With r²SCAN+rVV10, we obtain for the reaction SiH3Cl(g) → SiH3* + Cl* (dissociative adsorption) at two neighbouring rebonded atoms at a step's foot (bare Si and bare Si) on otherwise H-covered Si(001)-2×1 with rebonded SB steps (4.73 nm² cell) a length of the new Si-Si bond in the product of 2.34 Å and a length of the new Cl-Si bond in the product of 2.09 Å.